r²SCAN+SOC run on Al2Pt8Rh in C2/m finished: density of states N(E) averaged over approximately EF ± 0.4 eV = 0.773 states/eV per atom
r2SCAN run on AlZn7 in Fm-3m, silicon on the aluminum site (Si(Al)), 1 in 4 finished: density of states N(E) averaged over approximately EF ± 0.4 eV = 0.297 states/eV per atom
OFR2 run on La2RhZn3 in Pmm2, platinum on the rhodium site (Pt(Rh)), 1 in 4 finished: density of states N(E) averaged over approximately EF ± 0.4 eV = 0.758 states/eV per atom
r²SCAN+SOC run on Pd5Zn4Zr in P4/mmm, indium on the zinc site (In(Zn)) (site 2 of 2), 1 in 16 finished: density of states N(E) averaged over approximately EF ± 0.4 eV = 0.426 states/eV per atom
r²SCAN+rVV10 run on Co2Ge2ScZn in P-3m1, cadmium on the zinc site (Cd(Zn)), 1 in 6 finished: density of states N(E) averaged over approximately EF ± 0.4 eV = 0.629 states/eV per atom
vdW-DF2 run on CaRuO3 in Cmcm finished: density of states N(E) averaged over approximately EF ± 0.4 eV = 0.816 states/eV per atom
r2SCAN run on AsLuPt in P6_3/mmc, silicon on the arsenic site (Si(As)), 8.33% Si finished: density of states N(E) averaged over approximately EF ± 0.4 eV = 0.291 states/eV per atom
r2SCAN run on MnB2 (manganese diboride) in P6/mmm, gallium on the manganese site (Ga(Mn)), 1 in 8 (remark: not the ground state; doubtful: it relaxed to a cell whose proportions differ from the given one's by over 8%) finished: density of states N(E) averaged over approximately EF ± 0.4 eV = 0.373 states/eV per atom, spin polarization P close to the Fermi level = 51.13 %, net spin magnetisation per cell = 22.25 μ_B, largest local spin magnetic moment μ_spin = 3.279 μ_B
r2SCAN run on A15 GaNb3 in Pm-3n finished: density of states N(E) averaged over approximately EF ± 0.4 eV = 1.203 states/eV per atom
PBEsol run on L12 FeNi3, indium on the nickel site (In(Ni)), 16.7% In finished: density of states N(E) averaged over approximately EF ± 0.4 eV = 1.084 states/eV per atom, spin polarization P close to the Fermi level = -66.21 %, net spin magnetisation per cell = 8.371 μ_B, largest local spin magnetic moment μ_spin = 2.794 μ_B
PBEsol run on Ti4Pd5Zn in P4/mmm, Ni substituting for Pd (site 3 of 3), 1 in 20 finished: density of states N(E) averaged over approximately EF ± 0.4 eV = 0.978 states/eV per atom, largest local spin magnetic moment μ_spin = 0.231 μ_B
r2SCAN run on Sc2PdPt8Bi in I4/mmm, far pair finished: density of states N(E) averaged over approximately EF ± 0.4 eV = 0.492 states/eV per atom, defect–defect interaction energy (negative if attractive) = -0.025 eV
PBEsol run on Ni2Rh3 in I4/mmm, silver on the rhodium site (Ag(Rh)) (next to 4 Ni and 8 Rh), 1 in 15 finished: density of states N(E) averaged over approximately EF ± 0.4 eV = 1.696 states/eV per atom
LDA run on CuAu-type IrNb, cadmium on the niobium site (Cd(Nb)), 1 in 16 finished: density of states N(E) averaged over approximately EF ± 0.4 eV = 0.816 states/eV per atom
AM05 run on NbPt12Zn3 in P4/mmm finished: density of states N(E) averaged over approximately EF ± 0.4 eV = 0.674 states/eV per atom
TM run on La2Cu2O5 in Pbam, As substituting for Cu, 1 in 8 finished: density of states N(E) averaged over approximately EF ± 0.4 eV = 0.203 states/eV per atom